First-principles data

monoclinic AlGa<sub>3</sub>Se<sub>4</sub>Te<sub>2</sub> (Cm, no. 8) | HSE06 hybrid DFT | computed bandgap energy: 1.73 eV
Ti2Ni (I4/mmm), on the lattice of Ti2Au | MS-B86bl | D(E) averaged from about 0.2 eV below to about 0.2 eV above E<sub>F</sub>: 0.990 states/eV per atom | Fermi velocity averaged over the Fermi surface: 2.970 10⁵ m/s
orthorhombic AgIn<sub>2</sub>NiBi<sub>2</sub> (F222, no. 22) | BEEF-vdW | D(E) averaged from about 0.4 eV below to about 0.4 eV above E<sub>F</sub>: 0.532 states/eV per atom
tetragonal Hf<sub>3</sub>TiC<sub>4</sub> (P4/mmm, no. 123) | HSE06 hybrid DFT | E<sub>form</sub>: -1.00 eV/atom
Al7NP6 (I-4m2) | r2SCAN+rVV10 (remark: doubtful) | electron effective mass m*: 0.42 m_e
rhombohedral La<sub>2</sub>Ru<sub>3</sub>Fe (R-3m, no. 166) | SevenNet-l3i5 (machine-learned potential) | elastic constant C<sub>11</sub>: 106.9 GPa | elastic constant C<sub>12</sub>: 99.94 GPa | elastic constant C<sub>13</sub>: 102.3 GPa | elastic constant C<sub>33</sub>: 175.7 GPa | elastic constant C<sub>44</sub>: -0.17 GPa
tetragonal Ti<sub>3</sub>NbMoGe<sub>3</sub> (P4mm, no. 99) | HSE06 hybrid DFT | E<sub>form</sub>: -0.32 eV/atom
tetragonal AgAl (I4<sub>1</sub>/amd, no. 141) | rVV10 (remark: doubtful) | Fermi velocity averaged over the Fermi surface: 9.139 10⁵ m/s
BaSr2Zn (P4mm) | r2SCAN meta-GGA | resistivity ρ at 300 K: 46.2 μΩ-cm
tetragonal Zr<sub>4</sub>GeSi (I422, no. 97), -4.5% biaxial strain parallel to (100), zero out-of-plane strain | LDA (VWN) | D(E) averaged from about 0.2 eV below to about 0.2 eV above E<sub>F</sub>: 0.469 states/eV per atom
tetragonal Li<sub>2</sub>TlAsS<sub>4</sub> (I-42m, no. 121) | r2SCAN+rVV10 | electron effective mass m*: 0.85 m_e
Nb6VAl (Cmmm) | AM05 | D(E) averaged from about 0.2 eV below to about 0.2 eV above E<sub>F</sub>: 1.126 states/eV per atom
RbIn2ClBr2 (I4/mmm) | r2SCAN meta-GGA | atomic volume: 36.4 Å³ per atom
tetragonal Sr<sub>3</sub>Sc<sub>2</sub>O<sub>5</sub>S (P4/mmm, no. 123) | MACE-MPA-0 (machine-learned potential) | elastic constant C<sub>44</sub>: 16.51 GPa | Poisson's ratio (Voigt–Reuss–Hill average): 0.349
trigonal Ce<sub>2</sub>N<sub>2</sub>Se (P-3m1, no. 164) | DD-RSH-CAM | computed lowest direct band-gap energy E<sub>dir</sub>: 2.230 eV
cubic LaPd<sub>4</sub>Zn (F-43m, no. 216) | DFT (PBEsol) | K<sub>0</sub>: 135 GPa